Computed values

PBEsol predicts that a (100) film of RuRh4Pt4 (about 8 Å thick (on the ordered crystal's own axes), with Pd for the outermost Pt) has a ⟨dNN⟩ of 2.602 Å, a geometric thickness (center to center of the outermost atoms) of 6.650 Å and a dNN between a substituted site and the rest of the film of 2.695 Å.
r2SCAN gives tetragonal Pb2ZrHfMg4 (P4/mmm) a cell volume per atom of 21.9 A^3/atom.